DFT results

DFT-PBEsol gives a (100)-oriented tetragonal Pb2SSe surface [#129] (8.6-Å-thick slab) an average nearest-neighbour interatomic distance of 2.786 Å, a slab thickness between the outermost nuclei of 6.454 Å and a shortest interatomic distance of 2.731 Å. PBE+D3(BJ) gives a sheet of In2SeS [P63mc] (1 layer) an average nearest-neighbour interatomic distance of 2.594 Å, a thickness t measured between outermost atomic centres of 5.284 Å and a length of lattice vector a of 3.936 Å. DFT-PBE gives the (11-20) surface of NaBiF4 [R-3m] (6.2 Å film) an average nearest-neighbour interatomic distance of 2.289 Å, a slab thickness between the outermost nuclei of 3.961 Å and a shortest interatomic distance of 2.228 Å. DFT-PBE gives a (10-10)-oriented wurtzite indium mononitride surface [#186] (15.5-Å-thick slab) an average nearest-neighbour interatomic distance of 2.145 Å, a slab thickness between the outermost nuclei of 13.47 Å and a shortest interatomic distance of 2.062 Å. DFT-PBEsol gives a (11-20)-oriented rhombohedral Cu2ZrWO6 surface [#148] (10.4-Å-thick slab) an average nearest-neighbour interatomic distance of 1.881 Å, a slab thickness between the outermost nuclei of 10.57 Å and a shortest interatomic distance of 1.781 Å. DFT-PBEsol gives a (110)-oriented tetragonal NbZrCN surface [#123] (4.5-Å-thick slab) an average nearest-neighbour interatomic distance of 2.140 Å, a slab thickness between the outermost nuclei of 2.341 Å and a shortest interatomic distance of 2.139 Å. rev-vdW-DF2 predicts that a sheet of Ti2CTe2 [I4/mmm] (3 layers) has an average nearest-neighbour interatomic distance of 2.379 Å, a thickness t measured between outermost atomic centres of 17.01 Å and a mean layer spacing of 6.541 Å. DFT (r2SCAN) predicts that a (100)-oriented surface of orthorhombic CoP (cobalt monophosphide) [#62] (12.5-Å-thick slab) has an average nearest-neighbour interatomic distance of 2.170 Å, a slab thickness between the outermost nuclei of 11.83 Å and a shortest interatomic distance of 2.125 Å. DFT-PBEsol gives the (001) surface of Cd2As3I [C2/c] (7.8 Å film) an average nearest-neighbour interatomic distance of 2.594 Å, a slab thickness between the outermost nuclei of 6.451 Å and a shortest interatomic distance of 2.422 Å. PBE+D3(BJ) gives a sheet of Sb2Se3 [Pnma] (1 layer) an average nearest-neighbour interatomic distance of 2.710 Å, a thickness t measured between outermost atomic centres of 6.187 Å, a length of lattice vector a of 3.991 Å and a cell parameter along the b axis of 9.810 Å. DFT-PBEsol gives a (0001)-oriented dhcp palladium surface (4.5-Å-thick slab) an average nearest-neighbour interatomic distance of 2.733 Å, a slab thickness between the outermost nuclei of 2.252 Å and a shortest interatomic distance of 2.733 Å. DFT-PBE gives a (0001)-oriented hexagonal Nb3Te4 surface [#176] (9.1-Å-thick slab) an average nearest-neighbour interatomic distance of 2.755 Å, a slab thickness between the outermost nuclei of 8.109 Å and a shortest interatomic distance of 2.665 Å.